{"formula": "Sn3HfO8", "sg": "P-4m2, #115", "xc": "PBE", "length of lattice vector a [Å]": 3.596, "unit-cell parameter c [Å]": 10.92, "crystal density [g/cc]": 7.793, "average nearest-neighbor distance [Å]": 2.050, "smallest first-neighbour distance of oxygen [Å]": 2.037, "d_max from O to its first coordination shell [Å]": 2.058}
{"formula": "ordered Hf2In0.5Al0.5C", "sg": "P-6m2, #187", "xc": "PET-OMat-S (machine-learned potential)", "frequency of the lowest Γ-point optical mode (negative values denote imaginary frequencies) [cm^-1]": 45.98}
{"formula": "Al5RuW2", "sg": "P4/mmm, #123", "case": "+3.38% shear strain between [100] and [001]", "xc": "PBEsol", "average nearest-neighbor distance [Å]": 2.683, "smallest first-neighbour distance of aluminum [Å]": 2.682, "d_max from Al to its first coordination shell [Å]": 2.881}
{"formula": "RuGa3C4", "sg": "Immm, #71", "xc": "PBEsol", "near-Fermi-level density of states (DOS, window half-width ≈ 0.2 eV) [states/eV per atom]": 0.175}